compound, space group, functional, electron band mass [m_e]
monoclinic KAu(N3)4, "C2/c, No. 15", r²SCAN, 3.80
PbBiO2I, I4mm, r²SCAN, 0.36
rhombohedral Na4Y3ScO8, "R-3m, No. 166", r²SCAN, 1.10
triclinic NaCu2HfCl8, "P-1, No. 2", r²SCAN+rVV10, 16.00
monoclinic NaB(OH)4, "P21/c, No. 14", r²SCAN+rVV10, 0.56
rhombohedral Cs2BaV2O7, "R-3m, No. 166", r²SCAN, 3.40
Al2P2Se6, R3, r²SCAN+rVV10, 0.37
triclinic BaSbSe2F, "P-1, No. 2", r²SCAN+rVV10, 0.52
monoclinic AuScS2, "C2/c, No. 15", r²SCAN, 0.50
monoclinic C13H24N2O, "P2/c, No. 13", r²SCAN+rVV10, 3.40
rhombohedral Na4NdPu3S8, "R-3m, No. 166", r²SCAN, 8.40
C9H10ClNO3, Cc, r²SCAN+rVV10, 2.40
C7H9AuN4S2, P-1, r²SCAN+rVV10, 2.00
tetragonal KPbPuCl6, "P42nm, No. 102", r²SCAN+rVV10, 15.00
orthorhombic RaAg2SnS4, "I222, No. 23", r²SCAN+rVV10, 0.31
Cs5CaNi4F15, P63/mmc, r²SCAN+U, 43.00
orthorhombic PbIn2Cl4, "Pbam, No. 55", r²SCAN+rVV10, 0.67
orthorhombic Rb2CrCl4F2, "Fmmm, No. 69", r²SCAN+U+rVV10, 12.00
pyrochlore Sm2Zr2O7, -, r²SCAN, 0.82
monoclinic Cs2PaS3, "C2/m, No. 12", r²SCAN+rVV10, 3.90
xonotlite (Ca6Si6O17(OH)2), "P-1, No. 2", r²SCAN, 0.53
chalcopyrite CaGeN2, -, r²SCAN, 0.33
rhombohedral CsNa(BH4)2, "R-3m, No. 166", r²SCAN, 0.83
rhombohedral ScAm3O6, "R-3, No. 148", r²SCAN, 8.50
rhombohedral Ag3CuF6, "R-3, No. 148", r²SCAN, 19.00
monoclinic C7H14ClNO2, "P21/m, No. 11", r²SCAN+rVV10, 15.00
trigonal NaTlNbCl6, "P-31c, No. 163", r²SCAN+rVV10, 1.80
monoclinic Cs3Cu5O4, "P21/c, No. 14", r²SCAN, 1.40
Y2O2Se, I4/mmm, r²SCAN, 2.80
triclinic BaCdZn2F8, "P-1, No. 2", r²SCAN, 0.57
triclinic C12H12BrPS, "P-1, No. 2", r²SCAN+rVV10, 7.00
HfZrO4, I41/a, r²SCAN, 0.97